Computed values

formula	symmetry	theory	result
TiCoSi	P-62m	r²SCAN + SOC	Co orbital magnetic moment (spin quantization axis along c) 0.035 μ_B; local orbital moment on Co for spin quantisation along the a axis 0.039 μ_B
Ca2Mn2P2N	C2/m	r²SCAN + SOC	orbital moment μ_L of Mn for spins parallel to [0.26 0 1] -0.001 μ_B; Mn orbital moment for magnetization along the b axis 0.005 μ_B
FeIr5	P-62m	r²SCAN + SOC	Fe orbital magnetic moment (spin quantization axis along c) 0.096 μ_B; local orbital moment on Fe for spin quantisation along the a axis 0.075 μ_B
Ti3CrCo2	P4/mmm	r²SCAN + SOC	Cr orbital magnetic moment (spin quantization axis along c) -0.011 μ_B; local orbital moment on Cr for spin quantisation along the a axis -0.008 μ_B
RaSrMn2O6	P63/mmc	r²SCAN + SOC	local orbital moment on Mn for spin quantisation along the a axis -0.012 μ_B
CoPt	Pmma	r²SCAN + SOC	Co orbital magnetic moment (spin quantization axis along c) 0.070 μ_B; Pt orbital magnetic moment (spin quantization axis along c) 0.098 μ_B; local orbital moment on Co for spin quantisation along the a axis 0.073 μ_B; local orbital moment on Pt for spin quantisation along the a axis 0.099 μ_B
CrRuIr2	P4/mmm	r²SCAN + SOC	Ru orbital magnetic moment (spin quantization axis along c) 0.062 μ_B; Ir orbital magnetic moment (spin quantization axis along c) 0.064 μ_B; local orbital moment on Ru for spin quantisation along the a axis 0.088 μ_B; local orbital moment on Ir for spin quantisation along the a axis 0.068 μ_B
CoPd2Pt8	C2/m	r²SCAN + SOC	orbital moment μ_L of Co for spins parallel to [0.18 0 1] 0.036 μ_B; orbital moment μ_L of Pd for spins parallel to [0.18 0 1] -0.001 μ_B; Co orbital moment for magnetization along the b axis 0.032 μ_B; Pd orbital moment for magnetization along the b axis -0.008 μ_B
Fe2Pd6B	Fm-3m	r²SCAN + SOC	Fe orbital magnetic moment (spin quantization axis along c) 0.069 μ_B; Pd orbital magnetic moment (spin quantization axis along c) 0.020 μ_B; local orbital moment on Fe for spin quantisation along the a axis 0.049 μ_B
ScCoCu	Imma	r²SCAN + SOC	Sc orbital magnetic moment (spin quantization axis along c) -0.005 μ_B
Mn2Ni3Pt2	C2/m	r²SCAN + SOC	Mn orbital moment for magnetization along the b axis 0.035 μ_B; Pt orbital moment for magnetization along the b axis 0.009 μ_B; orbital moment μ_L of Mn for spins parallel to [1 0 0.03] 0.030 μ_B; orbital moment μ_L of Pt for spins parallel to [1 0 0.03] 0.035 μ_B
Sc2MnPd	P4/mmm	r²SCAN + SOC	Mn orbital magnetic moment (spin quantization axis along c) 0.014 μ_B; local orbital moment on Mn for spin quantisation along the a axis 0.012 μ_B
Rh2CrGa	P4/mmm	r²SCAN + SOC	Cr orbital magnetic moment (spin quantization axis along c) 0.005 μ_B; local orbital moment on Cr for spin quantisation along the a axis 0.006 μ_B
Fe8As	I4/mmm	r²SCAN + SOC	As orbital magnetic moment (spin quantization axis along c) 0.002 μ_B; local orbital moment on As for spin quantisation along the a axis 0.004 μ_B
FePdAs	P21/m	r²SCAN + SOC	orbital moment μ_L of Fe for spins parallel to [1 0 0.98] 0.048 μ_B; orbital moment μ_L of Pd for spins parallel to [1 0 0.98] 0.013 μ_B; Fe orbital moment for magnetization along the b axis 0.043 μ_B
MnCo3	Pmmn	r²SCAN + SOC	local orbital moment on Mn for spin quantisation along the a axis 0.015 μ_B; Mn orbital magnetic moment (spin quantization axis along c) 0.011 μ_B
CoPd6Pt	C2/m	r²SCAN + SOC	orbital moment μ_L of Co for spins parallel to [1 0 0.37] 0.083 μ_B; orbital moment μ_L of Pt for spins parallel to [1 0 0.37] 0.167 μ_B
Ti4MnIr5	P4/mmm	r²SCAN + SOC	Mn orbital magnetic moment (spin quantization axis along c) 0.032 μ_B; local orbital moment on Mn for spin quantisation along the a axis 0.042 μ_B
NiMn2Te4	C2/m	r²SCAN + SOC	orbital moment μ_L of Ni for spins parallel to [0.49 0 1] 0.069 μ_B; orbital moment μ_L of Mn for spins parallel to [0.49 0 1] 0.050 μ_B; orbital moment μ_L of Ni for spins parallel to [−0.57 0 1] 0.053 μ_B; orbital moment μ_L of Mn for spins parallel to [−0.57 0 1] 0.047 μ_B
VNi4Ir	C2/m	r²SCAN + SOC	orbital moment μ_L of V for spins parallel to [1 0 −0.06] -0.003 μ_B; orbital moment μ_L of Ir for spins parallel to [1 0 −0.06] 0.016 μ_B; Ir orbital moment for magnetization along the b axis 0.041 μ_B
BaCo2AsP	I4mm	r²SCAN + SOC	local orbital moment on Co for spin quantisation along the a axis 0.014 μ_B
MnAl2WO8	Cmmm	r²SCAN + SOC	Mn orbital magnetic moment (spin quantization axis along [340]) -0.016 μ_B; orbital moment μ_L of Mn for spins parallel to [1 −0.69 0] -0.020 μ_B
ZrCoIrGa	F-43m	r²SCAN + SOC	local orbital moment on Co for spin quantisation along the a axis 0.036 μ_B; local orbital moment on Ir for spin quantisation along the a axis 0.026 μ_B; Co orbital moment for magnetization along the b axis 0.037 μ_B; Ir orbital moment for magnetization along the b axis 0.011 μ_B
Sc4Co2IrCu	R-3m	r²SCAN + SOC	orbital moment μ_L of Co for spins parallel to [0.50 1 0.19] 0.055 μ_B
GdZnAsO	P4/nmm	r²SCAN + SOC	Gd orbital magnetic moment (spin quantization axis along c) 0.019 μ_B; local orbital moment on Gd for spin quantisation along the a axis 0.017 μ_B
MgFePt2	P4/mmm	r²SCAN + SOC	Fe orbital magnetic moment (spin quantization axis along c) 0.067 μ_B; local orbital moment on Fe for spin quantisation along the a axis 0.041 μ_B
MgFeScO4	Imma	r²SCAN + SOC	local orbital moment on Fe for spin quantisation along the a axis 0.016 μ_B; Fe orbital magnetic moment (spin quantization axis along c) 0.015 μ_B
Fe2NiAu	P4/mmm	r²SCAN + SOC	Fe orbital magnetic moment (spin quantization axis along c) 0.059 μ_B; Ni orbital magnetic moment (spin quantization axis along c) 0.036 μ_B; local orbital moment on Fe for spin quantisation along the a axis 0.057 μ_B; local orbital moment on Ni for spin quantisation along the a axis 0.041 μ_B
FeCo2AuN	P4/mmm	r²SCAN + SOC	local orbital moment on Au for spin quantisation along the a axis 0.047 μ_B
Sc3FeCo2	P4/mmm	r²SCAN + SOC	Fe orbital magnetic moment (spin quantization axis along c) 0.078 μ_B; local orbital moment on Fe for spin quantisation along the a axis 0.067 μ_B
MnNiAs4	P2/m	r²SCAN + SOC	orbital moment μ_L of Mn for spins parallel to [0.95 0 1] 0.023 μ_B; orbital moment μ_L of Ni for spins parallel to [0.95 0 1] 0.005 μ_B; Mn orbital moment for magnetization along the b axis 0.011 μ_B
HfCo5	Cmmm	r²SCAN + SOC	local orbital moment on Hf for spin quantisation along the a axis -0.025 μ_B; Hf orbital magnetic moment (spin quantization axis along c) -0.026 μ_B